Calculated properties

Within scalar-relativistic CCSD(T), a free pair of neutral zinc and iodine atoms (lowest electronic state found, relative to the separated-atom limit) (remark: not checked against measurements) is found to have an interaction energy (2.2 Å apart) of -0.787 eV and an interaction energy (2.4 Å apart) of -1.207 eV.

an isolated pair of neutral Ar and V atoms (lowest electronic state found, relative to the separate atoms) was studied in scalar-relativistic ωB97M-V (remark: not checked against measurements), where its interaction energy (0.5 Å apart) equals 870.8 eV, its interaction energy (0.6 Å apart) equals 518.8 eV, its interaction energy (0.7 Å apart) equals 315.7 eV, its interaction energy (0.8 Å apart) equals 190.3 eV, its interaction energy (0.9 Å apart) equals 118.7 eV and its interaction energy (1 Å apart) equals 79.17 eV.

Within scalar-relativistic LDA, a free pair of neutral germanium and yttrium atoms (lowest electronic state found, relative to the separated-atom limit) (remark: not checked against measurements) is found to have an interaction energy (0.7 Å apart) of 601.1 eV, an interaction energy (0.8 Å apart) of 358.2 eV, an interaction energy (0.9 Å apart) of 225.3 eV, an interaction energy (1 Å apart) of 146.1 eV, an interaction energy (1.1 Å apart) of 95.80 eV and an interaction energy (1.2 Å apart) of 62.83 eV.

Within scalar-relativistic CCSD(T), a free pair of neutral cesium and mercury atoms (lowest electronic state found, relative to the separated-atom limit) (remark: not checked against measurements) is found to have an interaction energy (1.6 Å apart) of 34.79 eV, an interaction energy (1.8 Å apart) of 17.74 eV, an interaction energy (2 Å apart) of 9.561 eV, an interaction energy (2.2 Å apart) of 5.414 eV, an interaction energy (2.4 Å apart) of 3.190 eV and an interaction energy (2.6 Å apart) of 1.929 eV.

a free pair of neutral chlorine and selenium atoms (lowest electronic state found, relative to the separated-atom limit) was studied in scalar-relativistic CCSD(T) (remark: not checked against measurements), where its interaction energy (0.9 Å apart) equals 158.2 eV, its interaction energy (1 Å apart) equals 104.8 eV, its interaction energy (1.1 Å apart) equals 68.15 eV, its interaction energy (1.2 Å apart) equals 43.08 eV, its interaction energy (1.3 Å apart) equals 26.32 eV and its interaction energy (1.4 Å apart) equals 15.31 eV.

a free pair of neutral sulfur and nickel atoms (lowest electronic state found, relative to the separated-atom limit) was studied in scalar-relativistic ωB97M-V (remark: not checked against measurements), where its interaction energy (0.2 Å apart) equals 8531.9 eV, its interaction energy (0.25 Å apart) equals 5340.5 eV, its interaction energy (0.3 Å apart) equals 3488.8 eV, its interaction energy (0.35 Å apart) equals 2346.0 eV, its interaction energy (0.4 Å apart) equals 1623.0 eV and its interaction energy (0.45 Å apart) equals 1161.2 eV.

an isolated pair of neutral F atoms (lowest electronic state found, relative to the separate atoms) was studied in scalar-relativistic LDA (remark: not checked against measurements), where its interaction energy (1.3 Å apart) equals -3.224 eV.

Within scalar-relativistic CCSD(T), an isolated pair of neutral Cl and W atoms (lowest electronic state found, relative to the separate atoms) (remark: not checked against measurements) is found to have an interaction energy (0.9 Å apart) of 209.4 eV.

a free pair of neutral fluorine and mercury atoms (lowest electronic state found, relative to the separated-atom limit) was studied in scalar-relativistic ωB97M-V (remark: not checked against measurements), where its interaction energy (0.6 Å apart) equals 610.5 eV, its interaction energy (0.7 Å apart) equals 354.0 eV, its interaction energy (0.8 Å apart) equals 213.3 eV, its interaction energy (0.9 Å apart) equals 131.4 eV, its interaction energy (1 Å apart) equals 81.66 eV and its interaction energy (1.1 Å apart) equals 50.51 eV.

a free pair of neutral yttrium and barium atoms (lowest electronic state found, relative to the separated-atom limit) was studied in scalar-relativistic LDA (remark: not checked against measurements), where its interaction energy (0.35 Å apart) equals 8342.2 eV, its interaction energy (0.4 Å apart) equals 5716.4 eV, its interaction energy (0.45 Å apart) equals 4097.3 eV, its interaction energy (0.5 Å apart) equals 3043.2 eV, its interaction energy (0.6 Å apart) equals 1752.5 eV and its interaction energy (0.7 Å apart) equals 1024.2 eV.

Within scalar-relativistic LDA, a free pair of neutral palladium and hafnium atoms (lowest electronic state found, relative to the separated-atom limit) (remark: not checked against measurements) is found to have an interaction energy (0.8 Å apart) of 632.0 eV, an interaction energy (0.9 Å apart) of 370.2 eV and an interaction energy (1 Å apart) of 220.9 eV.

Within scalar-relativistic ωB97M-V, an isolated pair of neutral S and Ta atoms (lowest electronic state found, relative to the separate atoms) (remark: not checked against measurements; lacks spin-orbit coupling, which matters here) is found to have an interaction energy (0.9 Å apart) of 198.3 eV, an interaction energy (1 Å apart) of 124.6 eV, an interaction energy (1.1 Å apart) of 79.05 eV, an interaction energy (1.2 Å apart) of 50.19 eV, an interaction energy (1.3 Å apart) of 31.37 eV and an interaction energy (1.4 Å apart) of 17.96 eV.

Within scalar-relativistic r2SCAN, a free pair of neutral cobalt and zirconium atoms (lowest electronic state found, relative to the separated-atom limit) (remark: not checked against measurements) is found to have an interaction energy (0.25 Å apart) of 10953.1 eV, an interaction energy (0.3 Å apart) of 7139.3 eV, an interaction energy (0.35 Å apart) of 4750.7 eV, an interaction energy (0.4 Å apart) of 3308.2 eV, an interaction energy (0.45 Å apart) of 2367.2 eV and an interaction energy (0.5 Å apart) of 1724.9 eV.

a free pair of neutral indium and barium atoms (lowest electronic state found, relative to the separated-atom limit) was studied in scalar-relativistic PBE0 (remark: not checked against measurements), where its interaction energy (2.4 Å apart) equals 1.524 eV, its interaction energy (2.6 Å apart) equals 0.197 eV and its interaction energy (2.8 Å apart) equals -0.480 eV.

a free pair of neutral niobium and molybdenum atoms (lowest electronic state found, relative to the separated-atom limit) was studied in scalar-relativistic MP2 (remark: not checked against measurements), where its interaction energy (1 Å apart) equals 178.0 eV, its interaction energy (1.1 Å apart) equals 103.9 eV, its interaction energy (1.2 Å apart) equals 59.09 eV, its interaction energy (1.3 Å apart) equals 31.35 eV and its interaction energy (2 Å apart) equals -2.643 eV.

Within scalar-relativistic ωB97M-V, an isolated pair of neutral Ca and Nb atoms (lowest electronic state found, relative to the separate atoms) (remark: not checked against measurements) is found to have an interaction energy (1.2 Å apart) of 54.12 eV, an interaction energy (1.3 Å apart) of 35.68 eV, an interaction energy (1.4 Å apart) of 23.40 eV, an interaction energy (1.5 Å apart) of 15.19 eV, an interaction energy (1.6 Å apart) of 9.767 eV and an interaction energy (1.8 Å apart) of 3.872 eV.